SbAs [R3m]
functional: GGA-PBE
alloy formation energy referenced to the R-3m phases of antimony and arsenic: -11.17 meV atom⁻¹

SbAs3 [R3m]
functional: PW91
remark: doubtful: the cell and its end members may not have kept one structure
alloy formation energy referenced to the R-3m phases of antimony and arsenic: 13.29 meV atom⁻¹